Calculated properties

Tl2Ge5S6 (space group No. 4) was studied in vdW-DF3-opt2, where its computed band gap equals 0.32 eV.

In2C3N6 (space group No. 182) was studied in HSE06 hybrid DFT, where its computed band gap equals 3.27 eV.

Within an optimally tuned hybrid with spin-orbit coupling, Mg3SiTe (space group No. 186) is found to have a computed band gap of 1.23 eV.

Within HSE06 hybrid DFT, Ba4GeTe2 (space group No. 55) is found to have a computed band gap of 0.65 eV.